We ran DD-r2SCAN on C in an interstitial position in monoclinic ZrO2 (M_tot = 0 μ_B at q = +4, M_tot = 1 μ_B at q = +3, metastable state at q = +4) (remark: one charge is never the lowest (negative U); such values missed their lab check) and found that its E_rel (q = +4, from the q = +3 geometry) is 2.28 eV, its HR factor, q = +4, starting at the q = +3 geometry is 45, its effective vibrational energy ħΩ of the charge +4 state along the +4/+3 configuration coordinate is 48 meV, its E_rel (q = +3, from the q = +4 geometry) is 1.92 eV, its HR factor, q = +3, starting at the q = +4 geometry is 33 and its effective vibrational energy ħΩ of the charge +3 state along the +4/+3 configuration coordinate is 56 meV.

When Cu substituting for Si at the coincidence interface of tetragonal WSi2(110) with Si-terminated 3C-SiC(111) (interfacial solute density of one atom per 0.71 nm², 4:9 surface cells in coincidence at 0.2°, SiC side strained by -1.7% and -2.5%) is calculated with r2SCAN (remark: this method missed its lab check; an idealized interface, with no sites tried inside the SiC; includes a transfer of charge that parted faces wouldn't have), the Δ(2γ_int) per solute atom in the Rice-Wang model, solute on the SiC fracture surface (negative = embrittling) is 0.50 eV and the change in work of separation per unit area, solute on the SiC fracture surface is 0.11 J/m².